First-principles data

PET-OMat-S (machine-learned potential) run on WHfN (P3m1) (remark: without LO-TO splitting) finished: maximum zone-center phonon frequency (no LO-TO splitting) = 542 1/cm
HSE06 run on Sc3Te4 (Cmmm), La substituting for Sc (site 1 of 2), 1 in 12 finished: average DOS within approximately ±0.4 eV of the Fermi level = 0.311 states/eV per atom